crystal	symmetry	case	theory	remark	electronic DOS in a window of about ±0.4 eV centered on the Fermi energy [states/eV per atom]
Sc₂AsSb	P6₃/mmc	bismuth-for-antimony substitution (BiSb), 1 out of 8	BLYP	doubtful	0.271